First-principles data

- a-Ga2O3, Ga atom (neighbours O at 1.85, 1.87, 1.93 and 1.95 Å; H at 1.77 Å; nearest metal Ga at 3.02 Å; 1.77 Å from the defect) at interstitial H (charge 0; as H on metal; nearest metals Ga at 1.8 Å, Ga at 1.9 Å, Ga at 2.4 Å, Ga at 2.9 Å and Ga at 3.0 Å): HSE06 on r²SCAN geometries (remark: a learned potential made the glass; the structure isn't a minimum in HSE06; this method's Ga and In couplings were 30 to 70% too small in two measured radicals; the isotropic part lacks core polarization; this form is never the stable one in HSE06) isotropic ⁶⁹Ga hyperfine coupling 133 MHz, principal ⁶⁹Ga hyperfine value (smallest in size) 100 MHz, principal ⁶⁹Ga hyperfine value (middle in size) 105 MHz, principal ⁶⁹Ga hyperfine value (largest in size) 193 MHz